Calculated properties

r2SCAN on HSE06 geometries predicts that Sn on Si's site next to a vacancy of Si in diamond cubic Si (Fd-3m) (charge 0, spin 1, about D3d symmetry, nucleus: Si with 4 Si at 2.35 to 2.36 Å, 3.89 Å from the atom with the most spin, mean of 12 alike) (remark: the ground state is unsure; the isotropic part lacks core polarization) has an isotropic ²⁹Si hyperfine coupling a of -4.93 MHz and an axial ²⁹Si hyperfine coupling b (A∥ = a + 2b) of -1.42 MHz. PBEsol on HSE06 geometries predicts that a defect pair of the carbon self-interstitial and arsenic at the silicon position (C_i–As_Si) in 4H-SiC (P63mc, hexagonal) (4H polytype, charge 0, spin 1/2, on the hexagonal site of Si, about Cs symmetry, nucleus: Si with 5 C at 1.91 to 2.10 Å, 1.98 Å from the atom with the most spin) (remark: the isotropic part lacks core polarization) has an isotropic ²⁹Si hyperfine coupling a of 10.6 MHz and an axial ²⁹Si hyperfine coupling b (A∥ = a + 2b) of 0.20 MHz. PBEsol on HSE06 geometries predicts that carbon at the silicon position (C_Si) in beta-Si3N4 (charge -3, spin 1/2, about C1 symmetry, nucleus: Si with 4 N at 1.72 to 1.77 Å, 2.92 Å from the atom with the most spin) (remark: this charge is never the stable one; the isotropic part lacks core polarization) has an isotropic ²⁹Si hyperfine coupling a of -26.8 MHz and an axial ²⁹Si hyperfine coupling b (A∥ = a + 2b) of -2.50 MHz. DD-PBE0 on HSE06 geometries predicts that hydrogen at an interstitial site (H_i) in low quartz (SiO2) (charge 0, spin 1/2, about C2 symmetry, nucleus: Si with 4 O at 1.61 Å, 3.62 Å from the atom with the most spin, mean of 2 alike) (remark: this charge is never the stable one; the isotropic part lacks core polarization) has an isotropic ²⁹Si hyperfine coupling a of -2.39 MHz and an axial ²⁹Si hyperfine coupling b (A∥ = a + 2b) of -0.42 MHz.